Calculated properties

Q: What does r²SCAN on r²SCAN+rVV10 geometries give for an isolated slab with 8 metal-atom layers built from bulk P42/nmc Hf0.5Zr0.5O2 in the (001) orientation (top and bottom each with 2 replacement(s) of one O by 2 F per 26 Å² cell, alternating atomic layers of Hf and Zr, (hkl) in the 3.6 × 3.6 × 5.2 Å setting) (remark: not checked against measurements)?
A: The energy of the uncleaved crystal above the bulk monoclinic phase (space group P21/c) is 113.7 meV per cation.

Q: What does r²SCAN+rVV10 give for an isolated slab with 3 metal-atom layers built from bulk P42/nmc HfO2 in the (001) orientation (hkl relative to a 3.6 Å × 3.6 Å × 5.2 Å cell, unpassivated, symmetry enforced) (remark: not checked against measurements)?
A: The energy of the uncleaved crystal above the bulk monoclinic phase (space group P21/c) is 127.8 meV per cation.